{"compound": "cubic BN (F-43m) with Zn on 3.12% of the B sites (2.7×10²¹ cm⁻³)", "system": "periodic array of neutral dopants, at the undoped r2SCAN lattice, no spin-orbit coupling", "method": "TASK on r2SCAN geometries", "remark": "not checked against measurements; its carriers are neither clearly free nor bound; the valence band edge is ill-defined", "computed mean energy of the in-gap dopant band (minority spin, VBM = 0) [eV]": 0.28, "computed lowest energy of the in-gap impurity band in the minority-spin channel with respect to the valence band edge [eV]": 0.13, "computed energy from the top of the valence band to the top of the minority-spin impurity band within the bandgap [eV]": 0.51, "occupancy of the minority-spin in-gap impurity band [%]": 54, "weight of the minority-spin in-gap impurity states on the Zn site [%]": 18, "fraction of the minority-spin in-gap impurity band localized on the nearest neighbors of Zn [%]": 37}
{"compound": "MgZnO2 (Pmc21) with 12.5% of the Zn sites occupied by Sb (2.6×10²¹ cm⁻³)", "system": "ordered alloy, periodic array of neutral dopants, at the undoped r2SCAN lattice, site symmetry m, no spin-orbit coupling", "method": "DFT-r2SCAN", "remark": "not checked against measurements; the host is distorted throughout the cell; another form is close in energy, and other methods may prefer it", "computed mean energy of the in-gap dopant band (minority spin, VBM = 0) [eV]": 1.26, "computed lowest energy of the in-gap impurity band in the minority-spin channel with respect to the valence band edge [eV]": 0.90, "computed energy from the top of the valence band to the top of the minority-spin impurity band within the bandgap [eV]": 1.38, "occupancy of the minority-spin in-gap impurity band [%]": 100, "weight of the minority-spin in-gap impurity states on the Sb site [%]": 27, "fraction of the minority-spin in-gap impurity band localized on the nearest neighbors of Sb [%]": 59}